Calculated properties

N12 run on Cr2TaMoC4 (#25), -1.5% uniaxial strain parallel to [010] finished: calculated band-gap energy = 0.00 eV